| Crystal | Space group | Functional | Result |
|---|---|---|---|
| AgNiIrF6 | P-31c | r2SCAN+U | centroid of the Ag-projected phonon DOS 87 cm⁻¹; centroid of the Ni-projected phonon DOS 229 cm⁻¹; centroid of the Ir-projected phonon DOS 174 cm⁻¹; centroid of the F-projected phonon DOS 321 cm⁻¹ |
| ZnMn3Cr8S16 | R3m | r2SCAN | centroid of the Zn-projected phonon DOS 145 cm⁻¹; centroid of the Mn-projected phonon DOS 176 cm⁻¹; centroid of the Cr-projected phonon DOS 237 cm⁻¹; centroid of the S-projected phonon DOS 271 cm⁻¹ |
| indium tungsten oxide In₂W₃O₁₂ | Pbcn | r2SCAN | centroid of the In-projected phonon DOS 179 cm⁻¹; centroid of the W-projected phonon DOS 206 cm⁻¹; centroid of the O-projected phonon DOS 450 cm⁻¹ |
| GaAlP2 | R3m | r2SCAN | centroid of the Ga-projected phonon DOS 178 cm⁻¹; centroid of the Al-projected phonon DOS 315 cm⁻¹; centroid of the P-projected phonon DOS 313 cm⁻¹ |